DFT results

DFT-PBEsol gives the band of the O-H stretch of weakly hydrogen-bonded OH bonded to Si (the lower in wavenumber of 2 such; one mode per cell) at the reacting site after the step Hf-O-H* + ZrCl4 → Hf-O-ZrCl3* + HCl (earlier: HfCl4 binds at O-H and loses Cl as HCl, then H2O replaces the grafted group's Cl with OH, releasing HCl (three times)) on (101) surface of α-cristobalite SiO₂ with 4.9 Q³ silanols/nm² (in-plane cell area of 1.6 nm²) (remark: the product may have lower forms) a mean length of the stretching bonds of 0.988 Å.

DFT-PBEsol gives the band of the Si-H stretch of SiH bonded to three Si (mixed with the Ge-H stretch of GeH3 bonded to Si; 2 modes per cell) at the reacting site before the step GeH3* → GeH* + H2(g) (at two bonded surface atoms (Si-GeH3 and Si-H)) on Si(110) with adsorbed H covering the rest of the surface (in-plane cell area of 1.3 nm²) a mean length of the stretching bonds of 1.507 Å.